First-principles data

Sc2RuGeSi [C2/m, #12] by HSE06 → theoretical band-gap energy 0.00 eV
CsTl2OsCl8 [P2/m] by r2SCAN+rVV10 → theoretical band-gap energy 0.36 eV
KLiFe2Br8 [P-3, #147] by HSE06 → theoretical band-gap energy 3.00 eV
Li6NICl2 [C2/m, #12] by r2SCAN → theoretical band-gap energy 3.08 eV
TlCoMnSe3 [P21/m] by HSE06 → theoretical band-gap energy 0.52 eV
AcNbVO6 [C2, #5] by HSE06 → theoretical band-gap energy 3.01 eV
2H-MoS2 [P63/mmc] by GW (G0W0@r2SCAN) → theoretical band-gap energy 1.42 eV
C5H2Cl3N [P2_1/c, #14] by HSE06 → theoretical band-gap energy 4.33 eV
MgSi23 [Pm-3n] by HSE06 → theoretical band-gap energy 0.14 eV
Fe3Pd5 [Cmmm, #65] by r2SCAN → theoretical band-gap energy 0.00 eV
CsCuRhBr6 [C2] by HSE06 → theoretical band-gap energy 1.80 eV
Sc6Mg7 [R-3m] by r2SCAN → theoretical band-gap energy 0.00 eV